Calculated properties

- BaSrSH2 (space group C2/m): PET-MAD-S 1.6 (machine-learned potential) V/N 23.2 Å^3/atom
- NbV3Au2 intermetallic (space group Amm2): PBEsol near-Fermi-level density of states (DOS, window half-width ≈ 0.4 eV) 0.824 states/eV per atom, G_Hill 61.20 GPa, E_Hill 166.5 GPa, Γ-point frequency of the computational cell's topmost phonon branch 294.8 cm^-1, mixing enthalpy with respect to Fmmm Nb2Au and Fmmm V2Au 16.10 meV/atom, ν (Hill average) 0.360
- FrAsSe3 (space group P2_1), neutral Se on the As site (SeAs), supercell of 30 atoms: r²SCAN total spin magnetic moment of the cell 0.998 μ_B, largest on-site spin moment 0.212 μ_B
- Zn3S2Te (space group P6_3mc), (10-10) surface, thickness t = 6.8 Å: HSE06 conduction band minimum below the vacuum level 3.69 eV
- Zr2CoGa3 intermetallic, film, in (10-10) orientation,, around 9 Å in thickness, indices relative to the ordered structure's axes: LDA E_vac − EF 3.96 eV
- tungsten molybdenum aluminum nitride (WMo2AlN4) (space group P3m1), (11-20) surface, thickness t = 4.4 Å: r2SCAN+SOC (remark: doubtful: a missing or small moment may come from starting with too little spin, or none) near-Fermi-level density of states (DOS, window half-width ≈ 0.2 eV) 0.245 states/eV per atom
- BaSrTe2 (space group R-3m), neutral Ba interstitial, 28-atom cell, from the pure elements: PBEsol (remark: doubtful) formation energy 2.15 eV
- Zn2SSe (space group P1), neutral Zn-on-Se antisite (site 2 of 3), 36-atom cell, from the pure elements: r²SCAN formation energy 4.79 eV
- Ni6AuZn5 intermetallic (space group P2/m), (001) surface, thickness t = 18.7 Å: BEEF-vdW calculated energy gap 0.00 eV
- CoAgCu5 intermetallic (space group P1), substitutional Fe on the Cu site (FeCu) (next to 1 Ag, 1 Co and 10 Cu), site fraction 1/20: r²SCAN (remark: doubtful: the run may have ended in a false, metastable or unconverged electronic or spin state) energy of substitution 0.65 eV
- cesium magnesium chloride (Cs2MgCl4) (space group I4/mmm), (100) surface, thickness t = 12.6 Å: PBEsol calculated minimum direct energy gap 4.526 eV
- LiBaInCl6 (space group P312), (11-20) surface, 13.1 Å film: PET-MAD-S 1.6 (machine-learned potential) γ_surf 0.20 J/m^2
- natisite-type Na2TiGeO5, neutral Ti vacancy (VTi), 36-atom cell, chemical potentials of the pure elements: PET-OMat-S (machine-learned potential) formation energy 15.24 eV
- Ba2Cu4Zn5 intermetallic (space group C2/m), substitutional Pt on the Cu site (PtCu) (next to 2 Cu and 4 Zn), 25% Pt doping: rev-vdW-DF2 near-Fermi-level density of states (DOS, window half-width ≈ 0.4 eV) 0.423 states/eV per atom
- SO3 (space group P21/c), Br substituting for O (site 1 of 3), 1 in 24: r2SCAN+D3(BJ) average bond length at the dopant site (2 nearest neighbors) 2.556 Å, ΔV/V (per-atom volumes) 17.65 %
- RhSn2 (space group I4/mcm), (101) surface, 10.6 Å film: r2SCAN+SOC near-Fermi-level density of states (DOS, window half-width ≈ 0.2 eV) 0.544 states/eV per atom